r2SCAN+DMFT at 600 K with a fixed double counting, paramagnetic gives Fe3Pd (Fm-3m) (double counting: fixed, bands: r2scan, kelvin: 600) a paramagnetic DMFT band gap of 0.0 eV, a largest persistent on-site moment along one axis in the paramagnetic DMFT solution of 2.48 μ_B and a maximum instantaneous local moment along a single axis (DMFT) of 2.73 μ_B.
r2SCAN+DMFT at 600 K with a fixed double counting, paramagnetic predicts that rhombohedral Ti₈MnB₁₈ (R3̄m) (double counting: fixed, bands: r2scan, kelvin: 600) has a paramagnetic DMFT band gap of 0.0 eV, a long-lived local magnetic moment (DMFT) of 1.61 μ_B and an instantaneous local moment from dynamical mean-field theory of 2.47 μ_B.
PBEsol+DMFT at 600 K with a fixed double counting, paramagnetic gives cubic ScNi₃H (Pm3̄m) (double counting: fixed, bands: pbesol, kelvin: 600) a paramagnetic DMFT band gap of 0.0 eV, a DMFT mass enhancement of 1.14, a DMFT Sommerfeld coefficient per mole of formula units of 3.5 mJ/(mol K²), a largest persistent on-site moment along one axis in the paramagnetic DMFT solution of 0.00 μ_B and a maximum instantaneous local moment along a single axis (DMFT) of 0.98 μ_B.
PBEsol+DMFT at 600 K with a fixed double counting, paramagnetic gives rhombohedral CoNiCu₃ (R3m) (double counting: fixed, bands: pbesol, kelvin: 600) a paramagnetic DMFT band gap of 0.0 eV, a DMFT mass enhancement of 2.30, a DMFT Sommerfeld coefficient per mole of formula units of 48.3 mJ/(mol K²), a largest persistent on-site moment along one axis in the paramagnetic DMFT solution of 1.00 μ_B and a maximum instantaneous local moment along a single axis (DMFT) of 1.65 μ_B.